First-principles data

With DFT (PBEsol), we obtain for the band of the Sn-O stretch of OH bonded to Sn (one mode per cell) at the reacting site after the step O-SnMe3* + H2O → O-SnMe2(OH)* + CH4 (earlier: SnMe4 binds at O-H and loses Me as CH4) on OH-terminated amorphous InGaZnO4 (6.9 OH nm⁻²) (1.2 nm² surface cell) (remark: such values missed their lab check in r2SCAN+rVV10; one small patch, and a learned potential made the glass; another conformer than in r2SCAN+rVV10; the product may have lower forms) a ν̃_harm of 582 cm-1.

With PBEsol ΔSCF on r²SCAN+rVV10 geometries, we obtain for a Cl atom (bonded to Sn; Cl-Sn 2.34 Å) of intact adsorbed SnCl4 on α-cristobalite SiO2(101) surface with 2.4 OSi(CH3)3 and 2.4 OH groups per nm² (surface concentration Γ = 0.61 nm⁻²) (remark: its lab check passed, but had no case like this; one of several forms of this termination) a Cl 2p3/2 binding energy (referenced to the vacuum level of the adsorbate-free surface, calibrated to one measured line) of 204.04 eV.

With r²SCAN+rVV10 on r²SCAN geometries, we obtain for the recoil ejection of HfF from the surface of amorphous HfO2 (6.7 OH per nm²) after substitution of F for OH at 5.0 per nm² (collective outward surface-normal kick of HfF, 3 Hf-O and 2 Hf-F substrate bonds, Hf 1.91 Å below the highest atom, 1.19 nm² cell, 0 K) (remark: not checked against measurements; a learned potential made the glass) an energy to remove a neutral HfF fragment to infinity without any relaxation of 20.59 eV.

Calculations on copper at a Σ5 (001) twist boundary in body-centered cubic molybdenum (Mo-site substitution, solute areal density 1.01 nm⁻²) with DFT (r2SCAN) yield a smallest distance between an copper atom and any molybdenum atom of 2.53 angstrom, a Bader charge of the Cu solute of -0.55 e and an additional expansion perpendicular to the boundary plane vs. the clean boundary of -0.03 angstrom.

Calculations on the conversion of cyclo[C(CH3)(NCH3)N(CH3)SiH]* into SiHN(C(CH3)(NCH3))(CH3)* on nickel(111) with rev-vdW-DF2 (remark: not checked against measurements) yield a ΔE_rxn (species adsorbed separately) of -0.77 eV.

With r²SCAN+rVV10, we obtain for an isolated slab with 2 metal-atom layers built from bulk antipolar Pbca Hf0.5Zr0.5O2 in the (001) orientation (clean slab, Hf and Zr on alternating planes, indexed to a 10.0 × 5.2 × 5.1 Å bulk cell) (remark: not checked against measurements; the film left that phase as it relaxed, and what it became depends on the search) an out-of-plane distance between metal-ion layers 1 and 2, numbered from each free surface and averaged over the two of 2.761 angstrom.

With rev-vdW-DF2, we obtain for the reaction Ni(acac)2* + H* → Ni(acac)* + Hacac* on Ni/Si-terminated NiSi(010) (axes b < a < c) (Hacac: acetylacetone (enol), acac: acetylacetonate) (remark: this method missed its lab check; the surface itself rearranges; a lower minimum lies just before the saddle; only an estimate, as no saddle converged) an activation barrier with respect to the separately adsorbed reactants of 1.13 eV.

With HSE06 ΔSCF on r²SCAN geometries, we obtain for a Zn atom (neighbours O at 1.93, 1.94, 1.96 and 2.08 Å; nearest metal Zn at 2.67 Å; 3.89 Å from the defect) at interstitial H (charge +1; as a hydroxyl; nearest metals Zn at 2.4 Å, Zn at 2.5 Å, Zn at 2.5 Å, Zn at 2.6 Å and Zn at 2.6 Å) in a-InZnO (In:Zn = 1:5) (remark: not checked against measurements; a learned potential made the glass; includes a lasting rearrangement of the glass; without the cell's charged background, about 0.2 eV higher per unit of positive charge) an EB(Zn 2p) − ⟨EB(Zn 2p, defect-free film)⟩ of -0.09 eV.

Calculations on the reaction Zn-O + NH3 → Zn-NH2 + H-O of one molecule with one Zn-O bond in Zn2SiO4 (amorphous) (at one 2.01 Å bond picked for a low transition state and for a low product, with the attacked Zn bonded to 4 O, and the leaving O to 1 Si and 2 Zn at angles of 94° and 143° to the bond, at the transition state) with r²SCAN+rVV10 (remark: a learned potential made the glass; other bonds change too; leaves out any barrier to the bond's final parting) yield a magnitude of the imaginary frequency with all other glass atoms fixed of 18 cm-1, a r(Zn_attacked–O_leaving) of 2.48 angstrom, a d(Zn–N) between the attacked atom and the N from the molecule of 2.17 angstrom, a N(molecule)–H(transferred) distance of 1.54 angstrom and an O(leaving)–H(transferred) distance of 1.07 angstrom.

With DFT (r2SCAN), we obtain for Hf0.5Zr0.5O2 + 3.12 at.% Ba (cation basis), orthorhombic Pbca, antipolar, with 1.56% of O sites empty to balance the dopant charge (+3% biaxial strain relative to the polar phase's (111) plane, lowest-energy orientation for this phase, one Zr16Hf15BaO63 SQS cell) (remark: not checked against measurements) a film energy relative to the polar orthorhombic phase (Pca2_1) film of 6.2 meV per formula unit.

Calculations on an O atom (neighbours Ga at 1.84 Å (which has 4 O), Ga at 1.88 Å (4 O), Ga at 1.97 Å (3 O); 3.52 Å from the defect) at an O vacancy (charge 0; the missing O was bonded to 1 Ga and 3 Zn; nearest metals Ga at 1.6 Å, Zn at 1.7 Å, Zn at 2.6 Å, Zn at 2.8 Å and Ga at 3.2 Å) in a-GaZnO (Ga:Zn = 1:5) (broadening of 1 eV, energy axis shifted so the ZnO peak matches experiment) with r²SCAN with half a core hole (remark: not checked against measurements; a learned potential made the glass) yield a cross section at the 1st of 3 maxima in the O K-edge NEXAFS spectrum of 0.91 Mb, a X-ray absorption cross-section σ at the 2nd of 3 O K-edge peaks of 1.30 Mb and a maximum cross-section of the 3rd of 3 peaks in the O K-edge absorption spectrum of 0.95 Mb.

Calculations on the band of the scissor of NH2 bonded to Ga and Hf (mixed with the scissor of NH2 bonded to Ga; one mode per cell) at the reacting site after the step N-H* + HfCl4 → N-HfCl3* + HCl on GaN(10-10) surface with each top-layer Ga capped by one NH2 and each top-layer N by one H (1.0 nm² surface cell) with rev-vdW-DF2 (remark: the product may have lower forms) yield a ν̃_harm of 1506 cm-1.

Calculations on the SiO2/4H-SiC(11-20) interface with one nearby Si atom replaced by C (depth 6.8 Å in 4H-SiC, interface 1) with DFT (r2SCAN) (remark: one site in one model; shallow levels aren't counted) yield a thermodynamically stable charge state over the entire 4H-SiC band gap of 0.00 e.

With DFT (r2SCAN), we obtain for an O vacancy near the interface of Al2O3 on Si(001) (0.5 Å into the amorphous Al2O3 from interface 2, the lower (001) face of Si against Al2O3, at a site bonded to 1 Al + 1 Si) (remark: one site in one model; one charge is only metastable; includes a wider rearrangement of the stack; not converged with the cell's size; a lower structure may be missing; the same calculation in HSE06 missed its lab check) a +2/0 CTL with respect to the VBM of Si of -0.53 eV.

With harmonic transition-state theory on optB88-vdW//rev-vdW-DF2, we obtain for the reaction Co(tmeda)Cl2* → Co(CH3N(CH2)CH2CH2N(CH3)CH3)Cl2* + H* on Si-terminated CoSi2(111) precovered with 6.1 I per nm² (1.49 nm² cell, tmeda: tetramethylethylenediamine) (remark: the same calculation in rev-vdW-DF2 missed its lab check on clean surfaces' barriers; an adsorbed state may be short-lived; the layer rearranges into a higher form than its reference, and a lower one may exist; the search may have missed a lower arrangement of the layer; the barrier may be too low, as DFT didn't follow the whole path; may be too fast, as any rise to the separated fragments isn't counted) a log10 kf(200 °C) in s⁻¹ of 0.3, a log10 kf(300 °C) in s⁻¹ of 2.5 and a log10 kf(400 °C) in s⁻¹ of 4.1.

With r²SCAN molecular dynamics, we obtain for the recoil ejection of SiH from the surface of H/Si0.5Ge0.5(100)-(2×1) at a coverage of 1 H per dimer atom (kick 50° from the outward normal at a random open azimuth to the group SiH as a whole, which has 3 Si-Ge bonds to the surface and whose Si lies 1.47 Å below the highest atom, 1.22 nm² cell at 0 K) (remark: not checked against measurements) an estimated residual outward kinetic energy of SiH2 after escape, for a recoil energy of 8.626 eV of 0.19 eV, an estimated residual outward kinetic energy of SiH2 after escape, for a recoil energy of 9.1 eV of 0.13 eV, an estimated residual outward kinetic energy of SiH after escape, for a recoil energy of 9.6 eV of 0.32 eV, an estimated residual outward kinetic energy of SiH2 after escape, for a recoil energy of 12.6 eV of 0.94 eV and an estimated residual outward kinetic energy of SiH2 after escape, for a recoil energy of 14.66 eV of 1.50 eV.

With DFT (r2SCAN), we obtain for a free-standing (111) nanofilm (thickness 1.19 nm) of cubic metallic silver in Fm-3m, No. 225 (5 atomic layers thick, top surface covered by an ordered fluorine overlayer at 6.9 atoms nm⁻²) (remark: not checked against measurements) an adsorption energy per F atom relative to ½ F2 (negative = bound, no ZPE) of -2.69 eV.

Calculations on a bilayer of GaSe-type Ga2SSe (S-Ga-Ga-Se from the bottom) on SnS2 in AbC AbbA stacking (atomic planes listed from the bottom, A/B/C for anions, layers strained to share one in-plane unit cell) with optB86b-vdW (remark: not checked against measurements; sensitive to the choice of valence shells) yield a perpendicular distance between facing atomic planes of neighbouring layers of 2.997 angstrom.

Calculations on an O atom (of a hydroxyl; neighbours Zn at 2.04 Å (which has 4 O), Ga at 2.15 Å (5 O), In at 2.31 Å (5 O); H at 0.967 Å; 0.97 Å from the defect) at interstitial H (charge -1; as a hydroxyl; nearest metals Zn at 2.5 Å, Zn at 2.6 Å, Ga at 2.7 Å, In at 2.7 Å and In at 2.8 Å) in amorphous InGaZnO_x (In/Ga/Zn molar ratio 5/1/6) with DFT (r2SCAN) (remark: not checked against measurements; a learned potential made the glass; it may ionize in a larger cell; metals trap two of the electrons, and in HSE06 such forms are almost never as stable as charge +1; includes a lasting rearrangement of the glass; without the cell's charged background, about 0.2 eV higher per unit of positive charge; with the core hole its sign may differ) yield an initial-state O 1s binding energy relative to the average for oxygen in the defect-free film of 0.89 eV and an initial-state contribution to the O 1s binding energy shift, referenced to the same atom with no defect present of 0.60 eV.

Calculations on InAlP2 (P-4m2) with Sn on 12.5% of the In sites (1.4×10²¹ cm⁻³) (ordered alloy, periodic array of neutral dopants, at the undoped r2SCAN lattice) with DFT (r2SCAN) (remark: the same calculation in HSE06 missed its lab check) yield a relative shift in the optical (conductivity) effective mass caused by the spin–orbit interaction (undoped host, rigid-band model, matched electron concentration) of 1 %.

With DD-PBE0 on HSE06 geometries, we obtain for the gold interstitial (Au_i) in 4H-carborundum (4H polytype, charge +2, spin 1/2, about Cs symmetry, nucleus: Si with 4 C at 1.84 to 1.89 Å, 1.84 Å from the atom with the most spin, mean of 2 alike) (remark: the isotropic part lacks core polarization) an isotropic part of the ²⁹Si hyperfine tensor of 20.6 MHz and a b(²⁹Si) (A∥ = a + 2b) of 0.27 MHz.

With r²SCAN + harmonic transition-state theory, we obtain for P_i diffusion in orthorhombic titanium disilicide in Fddd, No. 70 (at the energy minimum P displaces one Si and sits on its site, along [100], the direction of fastest diffusion (a ≤ b ≤ c), p(PH3) = p(H2) = 1 bar, dilute-limit approximation, compound formation neglected) (remark: not checked against measurements; the lowest interstitial has a host atom off its site, which may take a high barrier to reach; in the undisturbed crystal it would dissolve less, bind to vacancies more strongly and perhaps move faster; one saddle of the network is mostly a move of host atoms, with an assumed prefactor; an unconverged hop may be higher) a common logarithm of the permeability coefficient in atoms per metre per second at 100 °C of -9.8.

With HSE06 ΔSCF on r²SCAN geometries, we obtain for a metal with a share of the trapped electrons at an O vacancy holding one H (charge -1; with two electrons trapped on metals) in a-InZnO (In:Zn = 1:3) (remark: not checked against measurements; a learned potential made the glass; without the cell's charged background, about 0.2 eV higher per unit of positive charge; most sites may ionize in a larger cell; some sites aren't minima in HSE06; some sites include a lasting rearrangement of the glass; most sites are probably less stable than at charge +1) an avg. ΔBE(Zn 2p) (25 Zn sites, vs. mean Zn BE of the defect-free film) of 0.08 eV, a lowest Zn 2p binding energy shift among 25 Zn sites with respect to the Zn average in the defect-free film of -0.44 eV, a XPS binding-energy shift of Zn 2p from the zinc average in the defect-free film (highest value among 25 sites where the probed atom is Zn) of 0.47 eV, a mean shift in Zn 2p core-electron binding energy (ΔCEBE) across the 7 sites whose first coordination shell is 2 O, measured from the Zn average in the defect-free film of 0.26 eV, an average Zn 2p BE shift for the 3 sites with 2 O and 1 H nearest neighbors (vs. the Zn mean in the defect-free film) of 0.24 eV and a mean shift in Zn 2p core-electron binding energy (ΔCEBE) across the 14 sites whose first coordination shell is 3 O, measured from the Zn average in the defect-free film of -0.05 eV.

Calculations on MgZnO2 (Pmc21) with Al on 12.5% of the Mg sites (2.6×10²¹ cm⁻³) (ordered alloy, periodic array of neutral dopants, at the undoped r2SCAN lattice, no spin-orbit coupling) with TASK on r²SCAN geometries (remark: not checked against measurements) yield a Fermi level position above the conduction band edge of the undoped host in the rigid-band approximation (RBA) at the same electron count of 1.484 eV and a density of states at the Fermi energy for a rigid-band model of the pristine host with equal electron density of 3.4e+21 per eV per cm³.

Calculations on HCl adsorbed on Si-terminated NbSi2(10-12) precovered with 9.1 Cl per nm² (supercell area of 1.53 nm²) with rev-vdW-DF2 (remark: this method missed its lab check on clean surfaces; the surface itself rearranges; the layer rearranges into a lower form than its reference; the search may have missed a lower arrangement of the layer; may include a further rebuilding of the surface) yield an E_ads (negative if bound) of -0.16 eV and a change in adsorbate binding energy from the clean surface (positive = weakened, negative = strengthened) of 0.07 eV.

Calculations on the reaction hfac* + NH3* → Hhfac* + NH2* on Ir(100) (Hhfac: hexafluoroacetylacetone (enol), hfac: hexafluoroacetylacetonate) with rev-vdW-DF2 (remark: not checked against measurements) yield a ΔE_rxn (species adsorbed separately) of -0.21 eV.

Calculations on the reaction Ge2H6(g) + H* → GeH3* + GeH4(g) (exchange with a surface group; the molecule's Ge atom gives one of its own H atoms to the leaving group, and takes the surface's) at a surface Sn atom next to Ge on hydrogen-terminated Ge(001)-2×1 surface (2.56 nm² supercell) with transition-state theory on HSE06-D3(BJ)//r²SCAN+rVV10 (remark: not checked against measurements; a lower path may exist) yield a log₁₀ of the rate of crossing the barrier from the gas, per free site, in s⁻¹, at p = 1 Torr and T = 300 °C of -7.4, a log₁₀ of the rate of crossing the barrier from the gas, per free site, in s⁻¹, at p = 1 Torr and T = 400 °C of -5.8, a log₁₀ of the rate of crossing the barrier from the gas, per free site, in s⁻¹, at p = 1 Torr and T = 500 °C of -4.6, a log10 of the rate constant in s⁻¹ from the adsorbed state at 300 °C of -0.6, a log10 of the rate constant in s⁻¹ from the adsorbed state at 400 °C of 1.6 and a log10 of the rate constant in s⁻¹ from the adsorbed state at 500 °C of 3.2.

Calculations on an O atom (bonded to 3 Ga; 2.33 Å from the defect) at an O vacancy (charge +2; the missing O was bonded to 3 Ga; nearest metals Ga at 1.9 Å, Ga at 2.4 Å, Ga at 2.7 Å, Ga at 3.0 Å and Ga at 3.2 Å) in a-Ga2O3 with DFT (r2SCAN) (remark: not checked against measurements; a learned potential made the glass; without the cell's charged background, about 0.2 eV higher per unit of positive charge; with the core hole its sign may differ) yield an initial-state O 1s binding energy relative to the average for oxygen in the defect-free film of 0.78 eV and an initial-state contribution to the O 1s binding energy shift, referenced to the same atom with no defect present of 0.52 eV.

Calculations on the hydrogen-vacancy pair (H_i–Vac_P) in zincblende gallium monophosphide (charge -1, spin 1/2, about Cs symmetry, nucleus: Ga with 1 H at 1.59 Å and 3 P at 2.35 to 2.38 Å, 3.75 Å from the atom with the most spin) with r²SCAN on HSE06 geometries yield a net spin within the atom's Voronoi cell of 0.035 electrons.

With DD-RSH-CAM, we obtain for K on Sb's site in orthorhombic Sb2Se3 in Pnma (on the 4c site with 6 Se neighbours at a mean 2.95 Å) a charge-state transition level (0/-2) referenced to the VBM of 0.41 eV and a charge-state transition level (0/-2) under the CBM of 0.97 eV.

Calculations on the gas-phase dissociative electron attachment e⁻ + SiF2(OSiMe3) → SiF(OSiMe3)⁻ + F with CCSD(T)//ωB97X-D3(BJ) (remark: not checked against measurements) yield a thermodynamic threshold (T = 0 K) of 4.50 eV.

With HSE06 on r²SCAN geometries, we obtain for an O atom (bonded to 3 In and 1 Zn; 2.93 Å from the defect) at an O vacancy holding two H (charge +2; as one H on metal and a hydroxyl; the missing O was bonded to 2 In and 2 Zn; nearest metals Zn at 1.9 Å, In at 2.1 Å, Zn at 2.6 Å, In at 3.0 Å and In at 3.6 Å) in a-InZnO (In:Zn = 1:1) (remark: such values missed their lab check; a learned potential made the glass) a NQCC C_Q for ¹⁷O of -2.28 MHz.